Task: estimate the r2SCAN result for NiPd7B4 (Cm) (-1.6% uniaxial strain along [001]).
Answer: longest Ni bond length in the first coordination shell 1.991 Å and ⟨ε$_⊥$⟩ 0.565 %

Q: What does HSE06+D3 give for C$_{14}$H$_{24}$Si$_2$ (C2/m) (under 0.5 GPa pressure)?
A: The longest C bond length in the first coordination shell is 1.218 Å and the volumetric change is -4.395 %.

Task: estimate the r2SCAN result for GaBSbAs (Pmm2).
Answer: V/N 20.6 Å³ per atom

Task: estimate the r2SCAN result for AlAgMgSe$_3$ (Cm).
Answer: reciprocal of the direction-averaged inverse hole effective mass 0.963 mₑ

In experiments on Pu (Im-3m), the band gap is 0 eV (ε, bcc, metallic, no gap).
Task: estimate the HSE06 result for epsilon-plutonium (remark: not the ground state).
Answer: computed bandgap energy 0.00 eV

Q: What does HSEsol give for NbCoSe2 (P-4m2)?
A: The net magnetization is 0.18 μ_B/atom.

Q: What does rev-vdW-DF2 give for InAlPt (P4/nmm)?
A: The V/N is 19.9 Å³ per atom.

Q: What does PBEsol give for a sheet of In2SeS (remark: doubtful)?
A: The electron affinity χ is 4.36 eV.

In the lab, unstrained MoC (phase not stated) shows a band gap of 0 eV (a metal, no gap).
Q: What does BEEF-vdW give for γ-MoC (P-6m2) (-2% uniaxial strain along [1-100])?
A: The computed bandgap energy is 0.00 eV.

Q: What does r2SCAN give for Y2Cr2C3 (C2/m)?
A: The ΔE$_f$ is -0.40 eV/atom.

Task: estimate the r2SCAN+D3(BJ) result for Sb$_4$As$_2$TeS$_3$ (Cm) (-1.6% axial strain in the [010] direction).
Answer: energy relative to the unstrained structure 1.463 meV/atom and σ$_{uniaxial}$ (tensile > 0) -1.125 GPa

Task: estimate the LDA result for CoTeBr (P3m1) (on the lattice of RhTeBr).
Answer: second-order elastic constant C$_{33}$ 9.27 GPa, second-order elastic constant C$_{44}$ 7.30 GPa and Hill-averaged Poisson ratio 0.193

Task: estimate the rev-vdW-DF2 result for Sn3S2Se2Te2 (P3m1) (P3m1 order with 0% unlike pairs).
Answer: ΔE$_f$ -0.27 eV/atom

Task: estimate the PBEsol+SOC result for nickel trichloride (NiCl$_3$) (R$\bar{3}$c).
Answer: net magnetization 0.19 μ_B/atom

Q: What does r2SCAN give for CrAg$_2$Se$_2$F (Pmmn) (spin-polarized, FM)?
A: The V/N is 18.3 Å³ per atom.

Q: What does LDA give for Pd$_5$Co (R32) (biaxial ε$_∥$ = -3%, (0001) plane)?
A: The density of states within about 0.2 eV of the Fermi energy is 1.320 states/eV per atom, the spin polarization ratio near the Fermi energy is -51.27 % and the maximum local spin moment is 2.062 μ_B.